{"compound": "amorphous Al79La21 oxynitride with 20% N", "method": "r2SCAN+rVV10", "remark": "a learned potential made the glass", "density [g/cm³]": 4.083, "Young's modulus [GPa]": 136, "mean coordination of the cations": 4.86, "mean bond length [Å]": 2.039, "formation energy [eV/atom]": -2.92}
{"compound": "amorphous Zn76In14Al10 oxide", "method": "r2SCAN+rVV10", "remark": "a learned potential made the glass", "density [g/cm³]": 5.586, "Young's modulus [GPa]": 99.6, "mean coordination of the cations": 4.35, "mean bond length [Å]": 1.993, "formation energy [eV/atom]": -1.77}
{"compound": "Al₁₃.₁Hf₁₂.₄Zr₉.₉O₆₄.₅ glass", "method": "DFT (r2SCAN)", "remark": "a learned potential made the glass", "static dielectric constant": 16.1}
{"compound": "amorphous Ge31Sb7Te32Se30", "method": "r2SCAN+rVV10", "remark": "a learned potential made the glass", "density [g/cm³]": 5.018, "Young's modulus [GPa]": 20.8, "mean coordination": 2.71, "mean bond length [Å]": 2.570, "formation energy [eV/atom]": -0.0659}
{"compound": "GaGeSiSe glass (atomic ratio Ga:Ge:Si:Se = 26:6:6:62)", "method": "r2SCAN with HSE06's shift", "remark": "a learned potential made the glass; this method failed a lab check: Tauc gap, between like materials", "computed Tauc gap [eV]": 2.02}
{"compound": "Y₁₆.₆Ta₉Zr₉O₆₅.₄ glass", "method": "r2SCAN+rVV10", "remark": "a learned potential made the glass", "density [g/cm³]": 6.253, "Young's modulus [GPa]": 118, "mean coordination of the cations": 6.33, "mean bond length [Å]": 2.183, "formation energy [eV/atom]": -3.61}
{"compound": "Nb₁₂.₄La₈.₈Ge₇.₅Ti₃.₉O₆₇.₃ glass", "method": "DFT (r2SCAN)", "remark": "a learned potential made the glass", "static dielectric constant": 17.9}
{"compound": "GeTeSe glass (atomic ratio Ge:Te:Se = 30:19:51)", "method": "DFT (r2SCAN)", "remark": "a learned potential made the glass", "static dielectric constant": 10.6}